Within transition-state theory on r2SCAN+rVV10, a single Ir adatom at a close-packed step of Ir(100) (remark: this method missed its lab check on barriers; the prefactor is assumed, and may be tenfold off) is found to have a rate per path of descending the step by exchange (25 °C) of 2.4e-08 s⁻¹, a rate per path of descending the step by exchange (100 °C) of 0.00024 s⁻¹, a rate per path of descending the step by exchange (250 °C) of 8.5 s⁻¹ and a rate per path of descending the step by exchange (400 °C) of 2900 s⁻¹. An O atom (neighbours Ga at 1.83 Å (which has 4 O), Zn at 2.07 Å (4 O), In at 2.18 Å (5 O); H at 2.06 Å; 2.06 Å from the defect) at interstitial H (charge 0; as H on metal; nearest metals Zn at 2.0 Å, Ga at 2.5 Å, Zn at 2.6 Å, Ga at 2.8 Å and Ga at 3.2 Å) in amorphous InGaZnO4 was studied in DFT-r2SCAN (remark: a learned potential made the glass; the structure isn't a minimum in HSE06; this form is never the stable one in HSE06), where its net s spin on the atom (in its PAW sphere) equals 0.011 electrons and its net p spin on the atom (in its PAW sphere) equals 0.122 electrons.